Simulation summary

1. InCdCsP2(1 0 0) surface (space group C2/m), 20.5-Å-thick slab: HSE06 calculated minimum direct band gap 1.363 eV
2. Sr3BeN2O (space group P4/mmm), (110) surface, 7.9 Å film: r2SCAN calculated minimum direct band gap 1.290 eV
3. Ca2AlNbO6 (space group P21/c), (010) surface, 5.4 Å film: HISS calculated minimum direct band gap 5.428 eV
4. Mg3Se2Te (space group Cc), (010) surface, 6.5 Å film: HISS calculated minimum direct band gap 3.704 eV